Simulation summary

Formula  Space group  Method  Remark  Offset of the lowest direct gap above the band gap calculated with DD-RSH-CAM [eV]
trigonal K<sub>2</sub>Ca<sub>2</sub>Si<sub>2</sub>O<sub>7</sub>  P-31m  DD-RSH-CAM  -  0.21
YSbSe3  P21/m  DD-RSH-CAM with spin-orbit coupling  -  0.42
kesterite Cu<sub>2</sub>ZnSiTe<sub>4</sub>  -  DD-RSH-CAM with spin-orbit coupling  -  0.24
rhombohedral Sr<sub>2</sub>Hf<sub>7</sub>O<sub>16</sub>  R-3  DD-RSH-CAM with spin-orbit coupling  -  0.09
ScMoO4  P-1  DD-RSH-CAM with spin-orbit coupling  -  0.00
monoclinic KAsSe<sub>2</sub>  Cc  DD-RSH-CAM with spin-orbit coupling  -  0.12
monoclinic AgMgGaTe<sub>3</sub>  Cc  DD-RSH-CAM with spin-orbit coupling  -  0.00
rhombohedral CdInAsS  R3m  DD-RSH-CAM with spin-orbit coupling  -  0.00
orthorhombic strontium pyroantimonate  Imma  DD-RSH-CAM with spin-orbit coupling  -  0.33
tetragonal Zn<sub>2</sub>GeS<sub>4</sub>  I-4  DD-RSH-CAM with spin-orbit coupling  -  0.00
Cu3PS4  Pmn21  DD-RSH-CAM with spin-orbit coupling  -  0.16
4H-gallium selenide  -  DD-RSH-CAM with spin-orbit coupling  -  0.10
monoclinic AlNbO4  C2/m  DD-RSH-CAM with spin-orbit coupling  -  0.26
monoclinic Ag<sub>2</sub>Ga<sub>2</sub>Te<sub>3</sub>Se  C2  DD-RSH-CAM with spin-orbit coupling  -  0.00
orthorhombic Sm<sub>3</sub>NS<sub>3</sub>  Pnma  DD-RSH-CAM  4f levels left out  0.00
KV3O8  P21/m  DD-RSH-CAM  -  0.18